DFT results

Formula  Space group  System  Functional  Remark  top zone-centre optical mode [cm^-1]
SrHfAu2  P4/mmm  on the lattice of SrHfPd2  HISS  without LO-TO splitting  149